Calculated properties

amorphous In-Ga-Zn oxide (In:Ga:Zn = 1:3:6), O atom (bonded to 2 Ga and 1 Zn; 3.20 Å from the defect) at an O vacancy (charge 0; the missing O was bonded to 4 Zn; nearest metals Zn at 1.6 Å, Zn at 1.8 Å, Zn at 1.8 Å, Zn at 2.9 Å and Zn at 3.1 Å); r2SCAN (remark: such values missed their lab check; a learned potential made the glass); oxygen-17 quadrupolar coupling C_Q: 5.88 MHz; EFG tensor asymmetry: 0.13
amorphous Ga-Zn oxide (Ga:Zn = 5:1), O atom (bonded to 3 Ga; 3.53 Å from the defect) at interstitial H (charge -1; as a hydroxyl; nearest metals Ga at 2.4 Å, Ga at 2.6 Å, Zn at 2.7 Å, Ga at 3.0 Å and Ga at 3.2 Å); HSE06 on r²SCAN geometries (remark: such values missed their lab check; a learned potential made the glass; metals trap two of the electrons; includes a lasting rearrangement of the glass); oxygen-17 quadrupolar coupling C_Q: 7.20 MHz